DFT (r2SCAN) predicts that Lu$_{3}$P$_{6}$YZr$_{2}$ [Amm2, No. 38] has a lowest optical-branch frequency at the BZ center (negative for an imaginary mode) of 82.61 cm^-1. WC predicts that CaO$_{2}$Zn [Cmcm, No. 63] (remark: doubtful: it includes the strain energy of another functional's geometry) has a ΔH$_{f}$ of -2.2 eV per atom. DFT-PBEsol gives TaNb3Pt [Cmmm] an electronic density of states near the Fermi level (within about 0.4 eV) of 1.022 states/eV per atom, a G$_{VRH}$ of 55.35 GPa, an isotropic Young's modulus in the Voigt–Reuss–Hill (VRH) scheme of 152.6 GPa, a maximum zone-centre vibrational frequency of the computational cell of 233.0 cm^-1, a ΔH$_{mix}$ relative to Ta$_{4}$Pt (Fmmm) and Nb$_{4}$Pt (Fmmm) of 1.818 meV per atom and a Poisson's ratio (Hill) of 0.378. DFT (r2SCAN) predicts that BaHgSe$_{2}$ [Amm2, No. 38] (uniaxial strain ∥ [100]: -1%) has an elastic strain energy of 0.517 meV per atom and a stress along the uniaxial loading direction (positive for tension) of -0.518 GPa. PBE0+SOC predicts that Al$_{5}$Ga$_{2}$P$_{4}$Sb$_{3}$ [R3m, No. 160] ((11$\bar{2}$0) biaxial strain, ε = +3%) has an elastic strain energy of 20.27 meV per atom and an average in-plane normal stress (+ tensile, − compressive) of 4.388 GPa. DFT (r2SCAN) gives S$_{2}$Sr [I4/mcm, No. 140] a lowest optical-branch frequency at the BZ center (negative for an imaginary mode) of 86.43 cm^-1, an average κ$_{L}$ at 300 K of 4.837 W/(m K), a lattice thermal conductivity perpendicular to the c axis at 300 K of 4.990 W/(m K), a lattice contribution to the c-axis thermal conductivity at 300 K of 4.531 W/(m K) and an average κ$_{L}$ at 300 K (isotopically pure) of 4.869 W/(m K). PET-MAD-S 1.6 (machine-learned potential) gives Al$_{2}$AsGaP$_{2}$ [I$\bar{4}$m2, No. 119] (uniaxial strain ∥ [110]: +1.5%) an average κ$_{L}$ at 300 K of 42.83 W/(m K), a lattice thermal conductivity perpendicular to the c axis at 300 K of 49.35 W/(m K) and an average κ$_{L}$ at 300 K (isotopically pure) of 43.92 W/(m K). TPSS predicts that SrH2CdO2Cl2 [P3m1] has a V/N of 17 Å^3/atom.